Computed values

Al<sub>4</sub>Ag (I4/mmm, no. 139)
functional: HSE06
remark: doubtful
density of states within about 0.4 eV of the Fermi level: 0.310 states/eV per atom